compound & space group & case & method & remark & avg. in-plane stress (+ = tension) [GPa] \\
\hline
AuAg$_2$In & P3m1 & (11$\bar{2}$0) in-plane biaxial strain of +1.2% & PBE & - & 0.328 \\
Sc$_4$InN$_5$ & R$\bar{3}$m & (0001) in-plane biaxial strain of -3% & PBE & - & -15.09 \\
GeSiO4 & I-4 & +1.5% biaxial strain in the (110) plane & rigid-ion Morse (force field) & doubtful & 1.535 \\
Si$_3$Ge$_3$N$_8$ & Pm & (010) in-plane biaxial strain of +1.5% & PBEsol & - & 6.872 \\
Ba$_4$ZrTiSn$_2$O$_{12}$ & I4/mmm & under biaxial strain of +2% in the (100) plane, other dimensions fixed & PBEsol & - & 6.989 \\
ZrCuHg$_2$ & F$\bar{4}$3m & (001) in-plane biaxial strain of +1% & PBEsol & doubtful & 0.652 \\
W$_2$MoO$_9$ & Cmmm & under biaxial strain of -4.5% in the (010) plane, other dimensions fixed & PBEsol & - & -28.30 \\
PtCu3Sn4 & P2/m & -1% biaxial strain in the (010) plane & PBE & - & -1.097 \\
Mn$_3$Co$_2$O$_5$ & R$\bar{3}$m & (11$\bar{2}$0) in-plane biaxial strain of -2.25% & PBE & doubtful & -2.095 \\
Co$_2$GeS$_2$Se & P2$_1$ & (010) in-plane biaxial strain of -2.4% & PBEsol & - & -10.19 \\
Zn$_3$O$_4$ & Fd$\bar{3}$m & under biaxial strain of +2.4% in the (111) plane, other dimensions fixed & PBEsol & - & 7.764 \\
SnSi$_2$Ge$_3$ & I$\bar{4}$m2 & under biaxial strain of +3% in the (001) plane, other dimensions fixed & PBE & - & 3.764 \\
RbW$_2$O$_6$ & Fd$\bar{3}$m & (001) in-plane biaxial strain of +1.6% & LDA & - & 3.723 \\
Hg$_2$Zn$_3$SeTe$_4$ & Imm2 & (001) in-plane biaxial strain of +3% & PBE & - & 1.379 \\
monoclinic HfO$_2$ & P2$_1$/c & (001) in-plane biaxial strain of +1.2% & PBEsol & - & 5.118 \\
NiCuAl2 & P4/mmm & +3.6% biaxial strain in the (001) plane & PBEsol & doubtful & 4.827 \\
Ge4Si & Imma & -0.75% biaxial strain in the (010) plane & PBE & - & -1.207 \\
CuCrS2 & R3m & +1% biaxial strain in the (0001) plane & PBEsol & doubtful & 1.619 \\
Ca$_3$In$_2$As$_4$ & Pnnm & (010) in-plane biaxial strain of +3% & PBEsol & - & 2.637 \\
Hf$_4$AuAgAl$_6$ & C2/m & (001) in-plane biaxial strain of +2% & PBEsol & - & 5.245 \\
In$_2$Ga$_3$Sb$_5$ & I$\bar{4}$m2 & (001) in-plane biaxial strain of +0.8% & vdW-DF-cx & - & 0.488 \\
MoWO$_6$ & P4mm & under biaxial strain of +2.4% in the (110) plane, other dimensions fixed & CHGNet 0.3.0 (machine-learned potential) & - & 7.909 \\
Hf$_2$N$_2$O & C2/c & (001) in-plane biaxial strain of -3% & r2SCAN & - & -16.25 \\
CuInPCl & I212121 & +2% biaxial strain in the (001) plane & PBEsol & doubtful & 1.292 \\
β-Sn$_3$N$_4$ & - & (0001) in-plane biaxial strain of -3% & r2SCAN & - & -6.980 \\
GeSi5 & Cm & +2.4% biaxial strain in the (001) plane, other dimensions held & r2SCAN & - & 4.752 \\
HfSSe & P2/m & (100) in-plane biaxial strain of +3% & PBE+D3(BJ) & - & 4.140 \\
alpha-Si$_3$N$_4$ & - & (10$\bar{1}$0) in-plane biaxial strain of -2.4% & PBE & - & -11.58 \\
Ta5Cr3Al2C6 & P3m1 & +1.5% biaxial strain in the (0001) plane & PBE & - & 5.575 \\
SiGe & Cm & -3% biaxial strain in the (010) plane, other dimensions held & PBEsol & - & -6.934 \\
MoRe$_2$O$_9$ & P4/mmm & (100) in-plane biaxial strain of -1% & PBEsol & - & -7.114 \\
Mg$_3$Ag$_{13}$ & P4mm & (001) in-plane biaxial strain of -2% & PBEsol & - & -2.313 \\